[r²SCAN] Na2IrTeO6 [R3], 193Ir Mössbauer spectrum: quadrupole splitting ΔEQ of Ir = -4.91 mm/s, electric field gradient Vzz at Ir = -30.6 ×10²¹ V/m², electric field gradient asymmetry η at the iridium nucleus = 0.50
[r²SCAN] Hg6Si2O7 [C2/m]: polaronic electron mass = 1.0 m_0
[r²SCAN+rVV10] AlCl3 (aluminium chloride) [C2/m]: one-dimensional rms displacement of Al atoms at 298 K = 0.109 Å, one-dimensional rms displacement of Cl atoms at 298 K = 0.118 Å
[HSE06 + spin-orbit coupling] alpha-BaCaAlF7, electrons in the conduction band: thermoelectric power at 300 K and a carrier density of 1e+18 cm⁻³ = -410 μV K⁻¹, thermoelectric power at 300 K and a carrier density of 1e+19 cm⁻³ = -218 μV K⁻¹, thermoelectric power at 300 K and a carrier density of 1e+20 cm⁻³ = -71 μV K⁻¹
[r²SCAN] Sr2AuIn2 intermetallic [C2/m], gold-197 Mössbauer spectra: quadrupole splitting ΔEQ of Au = 1.87 mm/s, electric field gradient Vzz at Au = 17.3 ×10²¹ V/m², electric field gradient asymmetry η at the gold nucleus = 0.33
[r²SCAN+rVV10] ordered Rb1.5Na0.5AuAs [Pm], gold-197 Mössbauer spectra: quadrupole splitting ΔEQ of Au = -5.44 mm/s, electric field gradient Vzz at Au = -51.0 ×10²¹ V/m², electric field gradient asymmetry η at the gold nucleus = 0.19
[r²SCAN+U] Sr2FeTiO6 (strontium iron titanium oxide) [P4/mmm]: VBM offset between the two spin channels = 0.21 eV, onset of opposite-spin states above the bottom of the conduction band = 0.75 eV
[HSE06] Zn2BeO3 [Imm2], interstitial O: (0/-1) thermodynamic transition level above the valence band edge = 2.79 eV, (0/-1) thermodynamic transition level below the conduction band edge = 0.78 eV, (-1/-2) thermodynamic transition level above the valence band edge = 2.86 eV, (-1/-2) thermodynamic transition level below the conduction band edge = 0.71 eV
[r²SCAN + spin-orbit coupling] V12MnGa3 [Pmmm]: anisotropy constant K = 0.0087 MJ/m³, E_MCA = 0.012 meV per magnetic atom
[r²SCAN+rVV10] UB2O6 (uranyl metaborate) [C2/c], at a temperature of 300 K: median lifetime of heat-carrying phonons along the direction of lowest thermal conductivity = 4.7 ps
[r²SCAN+rVV10 with HSE06 band edges] K6Na3GaSb4 (potassium sodium gallium antimonide) [P6_3/mmc], substitutional Mn impurity at the Ga site, under the most favorable growth conditions for the defect: defect formation enthalpy with the Fermi energy at midgap = 0.43 eV
[HSE06] Ca3NbO6 (calcium niobium oxide) [R-3]: largest absolute integrated magnetization in any O atomic sphere = 0.23 μB